Computed values

Within HSE, InB₃Sb₂As₂ (space group Amm2, No. 38) is found to have a ΔE_f of 0.37 eV/atom. PbSnS₂ (space group P4/mmm, No. 123) was studied in SCAN, where its atomic volume equals 25.4 A^3/atom. Zr3SiC (space group Pm-3m) was studied in LDA, where its ΔE_f equals -0.54 eV/atom. PdTe₂ (space group Pnnm, No. 58) was studied in HSE (remark: doubtful: it relaxed to a cell whose proportions differ from the given one's by over 8%; without LO-TO splitting), where its highest-frequency Γ mode without LO–TO splitting equals 173 cm^-1. ScCoIr2B2 (space group Cccm) (-1% biaxial strain in the (010) plane) was studied in BLYP, where its density of electronic states g(E) within roughly 0.4 eV on either side of the Fermi level equals 0.468 states/eV per atom. Ti6Ga2O (space group Fm-3m) was studied in LDA (remark: doubtful: it includes the strain energy of another functional's geometry), where its ΔE_f equals -1.01 eV/atom. Experimentally, SrUO4 (R-3m) has a = 3.99, c = 18.37 Å. SrUO4 (space group R-3m) was studied in r²SCAN, where its length of lattice vector a equals 3.921 Å, its cell parameter along the c axis equals 18.55 Å, its mass density equals 7.858 g cm⁻³ and its nearest-neighbor distance averaged over all atoms equals 2.178 Å. ordered SrSi₁.₅Ge₀.₅O₅ (space group P1̄, No. 2) (keeping the Ca₂Si₃GeO₁₀ lattice) was studied in GGA-PBEsol (remark: without LO-TO splitting), where its highest-frequency Γ mode without LO–TO splitting equals 997 cm^-1. Within MACE-MPA-0 (machine-learned potential), CuAuGaBO4 (space group I-4) is found to have an atomic volume of 11.0 A^3/atom. Rb₂ScCl₅ (space group P4/mmm, No. 123) (keeping the Cs₂ScCl₅ lattice) was studied in HSE06+BSE, where its electron–hole binding energy of the lowest direct excitonic state equals 1.971 eV, its E_X (lowest bright state) equals 3.400 eV and its RI at 589 nm (incl. excitons) equals 1.754. Within GGA-PBEsol, AlGa₄N₄P (space group Cm, No. 8) is found to have an atomic volume of 12.6 A^3/atom. Within GGA-PBEsol, Sn2SSe3 (space group Pmn21) (remark: doubtful) is found to have a CBM effective mass of 0.30 mₑ. Within r²SCAN+rVV10, ordered ZnHf₀.₅Ti₀.₅O₃ (space group R3, No. 146) is found to have a ΔE_f of -2.80 eV/atom. Within HSE, half-Heusler ScAuSn (space group F-43m) (at 4 GPa) is found to have a calculated band gap of 0.34 eV. Within r²SCAN+D3(BJ)-ATM, AsPS₃ (space group Pc, No. 7) is found to have a reciprocal of the direction-averaged inverse hole effective mass of 1.717 mₑ and an alloy formation enthalpy from the P21/c parent compounds As₂S₃ and P₂S₃ of -2.698 meV atom⁻¹. ordered In₀.₅Ga₀.₂₅Al₀.₂₅Sb₀.₂₅As₀.₅P₀.₂₅ (space group Cm, No. 8) was studied in SevenNet-l3i5 (machine-learned potential), where its atomic volume equals 27.5 A^3/atom.